Calculated properties

gas-phase electron-impact dissociative ionization CF3CH2CHF2 + e⁻ → F⁺ + CHF2CH2CF2 + 2e⁻, parent molecule: 1,1,1,3,3-pentafluoropropane by ωB97M-V//ωB97X-D3(BJ) → thermochemical threshold energy at 0 K 22.85 eV